| formula | symmetry | theory | formation enthalpy [eV per atom] | experimental value |
|---|---|---|---|---|
| NaSeH | Pbcm | PBEsol | -0.6 | NaSeH (phase not stated): formation enthalpy -27.8 kcal/mol (298 K) |